Computed values

## bismuth tungsten oxide [Pca2₁, no. 29]
r²SCAN results
mass per unit volume: 9.28 g/cm³
energy above the lowest-energy combination of other phases: -44 meV/atom
lab value: density = 9.5 g/cm³

## Tc₂B₂C [P6₃/mmc, no. 194]
r²SCAN results
mass per unit volume: 8.23 g/cm³
energy above the lowest-energy combination of other phases: 42 meV/atom
crystal binding energy relative to isolated atoms: 6.79 eV atom⁻¹
density of states at the Fermi energy: 0.23 per eV per atom

## IrPtTe₃ [R-3m, no. 166]
r²SCAN+rVV10 results
mass per unit volume: 10.77 g/cm³
energy above the lowest-energy combination of other phases: 50 meV/atom
crystal binding energy relative to isolated atoms: 4.57 eV atom⁻¹
density of states at the Fermi energy: 0.53 per eV per atom

## PaBaP₂ [R-3m, no. 166]
r²SCAN results
remark: the magnetic order is undecided
largest local moment: 0.46 μ_B
magnetisation μ0M: 0.00 T
modulus of the electron spin polarization P(EF): 0.0 %
energy by which FM order is favored over the best competing order: -3 meV per magnetic atom